At the LDA level, orthorhombic Al2NbB4 (space group Immm) shows an E_f of -0.3 eV per atom.
According to r2SCAN-L, Cs2PbZn2S4 (space group C2/m) (-0.8% biaxial strain in the (001) plane) has a mh* (harmonic average over directions) of 1.252 mₑ, an E_strain of 0.829 meV atom⁻¹ and a ⟨σ∥⟩ (tension positive) of -0.510 GPa.